Computed values

Compound	Symmetry	System	Method	Remark	Result
magnesium-doped tetragonal Hf0.5Zr0.5O2 (space group P42/nmc) with Mg on 3.12% of its cation sites and compensating vacancies on 1.56% of its O sites	-	epitaxial constraint: polar phase (001), biaxial strain -1%, orientation of lowest energy for this phase, 1 SQS, Zr16Hf15MgO63	DFT (PBEsol)	not checked against measurements	shortest lattice parameter of the pseudocubic cell 4.983 Å; intermediate pseudo-cubic cell parameter 5.074 Å; longest cell edge in the pseudocubic setting 5.181 Å
pristine Cu(111)	-	reaction CoCp2 → Co(C5H5)* + C5H5* (CoCp2 = bis(cyclopentadienyl)cobalt) at a full inhibitor layer of acetylacetone (enol) (bound by Hacac → C5H7O2* + ½ H2; 2.7 per nm²), less one molecule per cell,, 10 Pa gas pressure, 1.48 nm² cell	transition-state theory on optB88-vdW//r2SCAN+rVV10	not checked against measurements; an unconfirmed saddle; the inhibitors move aside, over an unknown barrier; with estimated vibrations	log10 of the net turnover frequency in s⁻¹ at 150 °C, neglecting competing reactions -8.6; log10 of the net turnover frequency in s⁻¹ at 250 °C, neglecting competing reactions -6.0; log10 of the net turnover frequency in s⁻¹ at 350 °C, neglecting competing reactions -6.9
In-Ga-Zn oxide (amorphous, 5:1:3 metal atomic ratio)	-	Zn atom (bonded to 4 O at 1.99 to 2.18 Å), pristine, quenched model 3	r2SCAN with semicore states	such values missed their lab check; a learned potential made the glass	⁶⁷Zn NQCC (C_Q) 38.6 MHz
the gas-phase ion-pair formation e⁻ + CuH(vtms) → Cu(vtms)⁺ (rearranged) + H⁻ + e⁻	-	vtms: vinyltrimethylsilane	B2GP-PLYP-D3(BJ)//ωB97X-D3(BJ)	not checked against measurements	thermodynamic threshold energy at 0 K 8.44 eV
In-Ga-Zn oxide (amorphous, 2:1:2 metal atomic ratio)	-	O atom (bonded to 3 In and 1 Zn at 2.01 to 2.20 Å), pristine, quenched model 3	HSE06 on r2SCAN geometries	such values missed their lab check; a learned potential made the glass; the sign means little, as η is near 1	¹⁷O quadrupole coupling constant (C_Q) -1.46 MHz
interface joining the (001) face of fcc copper to the (10-10) face of hcp ruthenium	-	stacking from bottom to top, 11:6 coincidence cell, strain ≤ 1.8%, close-packed rows rotated by 18° from one crystal to the next	DFT (PBEsol)	the same calculation in r2SCAN missed its lab check; an idealized interface	adhesion work of Ru atop Cu 3.66 J m⁻²
Se–Rb pair (neutral atoms, isolated)	-	ΔE = E_pair − ΣE_atom, lowest electronic state identified	scalar-relativistic r2SCAN	not checked against measurements	pair potential V(r) at r = 1.3 Å 50.38 eV; pair potential V(r) at r = 1.4 Å 34.08 eV; pair potential V(r) at r = 1.5 Å 23.25 eV; pair potential V(r) at r = 1.6 Å 15.98 eV; pair potential V(r) at r = 1.8 Å 6.952 eV; pair potential V(r) at r = 2 Å 2.240 eV
gas-phase ion-pair formation e⁻ + HfCl2(OMe) → HfCl(OMe)⁺ + Cl⁻ + e⁻	-	-	ωB97M-V//ωB97X-D3(BJ)	not checked against measurements	thermodynamic threshold energy at 0 K 8.41 eV
reaction I2* → 2 I* on Al-terminated θ-CuAl2(001)	-	-	RPBE//rev-vdW-DF2	the path may rise further; only an estimate, as no saddle converged; a reactant or product has no intact minimum	transition-state level on the energy profile, with the gas-phase reactant as zero -1.27 eV
Si–H bond cleavage in Si(OH)3-H by HF2⁻ in aqueous solution	-	1 M etchant, 3 more waters treated explicitly, associative channel	PBE0-D3(BJ)/SMD//B3LYP-D4	this method missed its lab check; the change with temperature is unreliable	common logarithm of the transition-state theory (TST) rate per bond per second in 1 molar etchant at 80 °C 3.3
GaAs	F-43m	recoiling As atom, bonded to 4 Ga, 144-atom cell at 0 K, kicked along [0.17 -1 0.01], 48° from pointing at a bonded neighbour, on a line that passes 1.6 Å from the Ga atom 4.4 Å ahead, one trajectory after a recoil of 15.7 eV	r2SCAN meta-GGA	not checked against measurements	stored energy of the relaxed damage 7.42 eV
zinc-blende AlAs	F-43m	Nb on Al's site, with the pure elements as reservoirs	r2SCAN with HSE06 band edges	not checked against measurements	E_form (EF at midgap) 2.12 eV; defect charge state q (EF at midgap) 0.00 e
additional F atom in a-W2N	-	in one cell, at the highest saddle of the easiest endless path, with nearby atoms W 2.07, N 2.24, N 2.27, N 2.35, W 2.49 Å away, without zero-point energy	RPBE on rescaled r2SCAN geometries	not checked against measurements; the glass itself settled at a site, which makes this unsure; a most stable site has a host atom moved to another place, and a lower one may have been missed; for H in metallic glasses such barriers are mostly above the measured ones; a learned potential made the glass	activation barrier for diffusion 2.74 eV
Cu3Al	Pmmn, orthorhombic	random distribution of Cu on the Al sublattice, 6.2 defects per 100 lattice sites, i.e. 25% of the Al sublattice	LDA on PBEsol geometries	-	density of states at the Fermi level 0.30 states/(eV atom)
Si(001)-(2×1):H with one Ga atom in the nearest like top-layer position not directly bonded to the reaction site, which is itself not part of the H coverage	-	reaction Cl* + H* → HCl(g) (recombinative desorption) at the two atoms of one dimer (Si-Cl and Si-H), Ga without H, 2.36 nm² supercell	transition-state theory on RPBE//r2SCAN+rVV10	r2SCAN+rVV10 missed its lab check on barriers; the products lie above the transition state; the saddle may be that of another motion	log10 of k in 1/s for the activated step at a temperature of 400 °C -3.8; log10 of k in 1/s for the activated step at a temperature of 600 °C 0.5; log10 of k in 1/s for the activated step at a temperature of 800 °C 3.2; log10 of k in 1/s for the activated step at a temperature of 1000 °C 5.1
O vacancy holding one H in amorphous In-Zn oxide (In:Zn = 1:2)	-	site-averaged, Fermi level at the conduction band minimum (n-type limit), ½O2 and ½H2 references	HISS	a learned potential made the glass; not checked against measurements	defect formation energy, q = +1 3.14 eV
H⁻ production by DEA to gas-phase ZrH2Cl2 with ZrHCl2 as the neutral fragment	-	-	ωB97M-V//ωB97X-D3(BJ)	not checked against measurements	thermodynamic threshold energy at 0 K 2.22 eV
vacuum-separated ZrO2 (100) slab containing 8 cation planes and constructed from the tetragonal structure (space group P42/nmc)	-	1 adsorbed HCl per face per 37 Å² surface unit cell, indices based on a 3.6 × 3.6 × 5.2 Å unit cell	r2SCAN+rVV10	not checked against measurements; sensitive to the arrangement of H; the k-mesh can miss a band edge	ionisation energy I (mean of top and bottom faces) 8.04 eV; χ (mean of both faces) 3.58 eV; theoretical VBM–CBM gap (counting any surface states) 4.45 eV
atomistic model 4 of SiO2 on the basal planes of 4H-SiC	-	Si atom (bonded to 4 C at 1.80 to 1.92 Å; 1.8 Å from the defect's centre; 1.3 Å into the 4H-SiC from the interface at the C face (000-1) of 4H-SiC) at a C dangling bond (backed by three Si) (charge -1; 0.8 Å into the 4H-SiC from the interface at the C face (000-1) of 4H-SiC) in a stack	HSE06 hybrid DFT	one small model of the interface	IAO partial charge on Si in the ground state 1.06 e
gas-phase DI process [InCl3]2 + e⁻ → InCl3 + InCl3⁺ + 2 e⁻	-	-	PBE0-D3(BJ)//ωB97X-D3(BJ)	not checked against measurements	thermodynamic threshold energy at 0 K 12.10 eV
zinc-blende SiGe	F-43m	C on Si's site next to a vacancy of Si, an ordered alloy, charge -1, spin 1/2, about Cs symmetry, nucleus: Ge with 3 Si at 2.41 to 2.44 Å, with the most spin, mean of 2 alike	PBEsol on HSE06 geometries	the ground state is unsure; may be spin-contaminated; the isotropic part lacks core polarization	a_iso(⁷³Ge) -107 MHz; b(⁷³Ge) (hyperfine tensor with A∥ = a + 2b) -7.69 MHz
reaction Ni(acac)2* + H* → Ni(acac)* + Hacac* on Ni/Si-terminated NiSi(111) precovered with 2.6 H per nm²	-	1.54 nm² cell, Hacac: acetylacetone (enol), acac: acetylacetonate	optB88-vdW//rev-vdW-DF2	the same calculation in rev-vdW-DF2 missed its lab check on clean surfaces' barriers; only an estimate, as no saddle converged; it binds differently on the clean surface; the clean surface's cell may differ in width; the clean surface's value is doubtful	difference in gas-referenced transition-state energy between the covered and clean surfaces (covered − clean) 1.17 eV
the reaction B2* → 2 B* on Ni-terminated δ-Ni2Si(100) (axes b < a < c)	-	-	harmonic transition-state theory on rev-vdW-DF2	this method missed its lab check on barriers; the saddle has no imaginary mode on a rigid slab; the surface itself rearranges; a lower minimum than the products' lies just after the saddle	base-10 logarithm of the per-site reverse rate constant in s⁻¹ at 300 °C and unit coverages 11.6
amorphous InGaZnO4	-	O atom (neighbours Ga at 1.86 Å (which has 4 O), Zn at 1.97 Å (3 O), In at 2.06 Å (5 O); 2.23 Å from the defect) at an O vacancy (charge 0; the missing O was bonded to 2 Ga and 1 Zn; nearest metals In at 2.1 Å, Zn at 2.1 Å, Ga at 2.2 Å, Ga at 2.9 Å and In at 3.2 Å)	LAK ΔSCF on r2SCAN geometries	not checked against measurements; a learned potential made the glass	O 1s chemical shift in binding energy, referenced to the average of all O sites in the defect-free film 0.13 eV